DFT results

## the reaction Si3H8* → SiH3SiH2SiH2* + H* on Si-terminated CoSi2(111) precovered with 6.3 CH2CHCH2 per nm², 1.12 nm² cell
r2SCAN+rVV10//rev-vdW-DF2 results
remark: the same calculation in rev-vdW-DF2 missed its lab check on clean surfaces' barriers; the surface itself rearranges; the layer rearranges into a higher form than its reference, and a lower one may exist; an adsorbed state may be short-lived; the barrier may be too high, as the path starts above the reactants' lowest state; the search may have missed a lower arrangement of the layer; a lower path may have been missed; only an estimate, as no saddle converged
E_a,rev (from separately adsorbed products): 0.72 eV

## Si3H8* dissociation into SiH3SiHSiH3* and H* on the Si-terminated (112) surface of tetragonal WSi2 with 12.9 preadsorbed O atoms per nm², in-plane cell area 1.24 nm²
r2SCAN+rVV10//rev-vdW-DF2 results
remark: the same calculation in rev-vdW-DF2 missed its lab check on clean surfaces' barriers; the surface itself rearranges; may include a further rebuilding of the surface
E_a,rev (from separately adsorbed products): 1.52 eV
transition-state energy referenced to the vapor-phase reactant: 0.34 eV